compound & symmetry & case & method & remark & activation energy for Ru-vacancy-mediated diffusion at equilibrium under Ru-rich conditions, referenced to the most stable site [eV] & Q (V_Al mechanism, equilibrium, Ru-rich, from the most stable site) [eV] & Q (V_Ru mechanism, equilibrium, Al-rich, from the most stable site) [eV] & activation energy for Al-vacancy-mediated diffusion at equilibrium under Al-rich conditions, referenced to the most stable site [eV] \\
\hline
cubic ruthenium aluminide & Pm3̄m & Co impurity, element-rich limits at μi = μi(pure element) or where a vacancy formation energy reaches zero, other compounds neglected & DFT (r2SCAN) & this method missed its lab check; this route is in doubt & 3.94 & 5.90 & 2.49 & 10.14 \\